Simulation summary

PBEsol predicts that MgGaN (P4/nmm, no. 129) has a formation energy of -0.57 eV/atom.
PBE+D3 gives Sn2SiGe3 (P3m1) (remark: doubtful: it includes the strain energy of another functional's geometry) a formation energy of 0.11 eV/atom.
r2SCAN gives PbSi5C6 (Cm, no. 8) a formation energy of 0.04 eV/atom.
PBEsol gives Ge2Sb2Se2Te2S (Cm, no. 8) (remark: doubtful: it includes the strain energy of another functional's geometry) a formation energy of -0.11 eV/atom.
rev-vdW-DF2 predicts that PbSnSe2Te (R3m, no. 160) has a formation energy of -0.28 eV/atom.
optB86b-vdW gives Ge3P4 (P63/m, no. 176) (remark: doubtful: it includes the strain energy of another functional's geometry) a formation energy of 0.27 eV/atom.
Experimentally, Si2N2O (Cmc21) has a formation enthalpy of -887.5 kJ/mol (sinoite, 298.15 K). LDA gives Si2N2O (Cmc21, no. 36) a formation energy of -1.97 eV/atom.
PBE+D3(BJ) predicts that MnSnH3 (Cmcm, no. 63) has a formation energy of 0.17 eV/atom.
PBE predicts that LaPd2Ge2 (I4/mmm) (remark: doubtful: it includes the strain energy of another functional's geometry) has a formation energy of -0.81 eV/atom.
PBE gives La2ScAlO6 (I4/m) (remark: doubtful: it includes the strain energy of another functional's geometry) a formation energy of -3.34 eV/atom.
PBE gives PdNiSi2 (Pmn21, no. 31) a formation energy of -0.48 eV/atom.
MACE-MPA-0 (machine-learned potential) predicts that CsMn2P2 (I4/mmm, no. 139) has a formation energy of -0.54 eV/atom.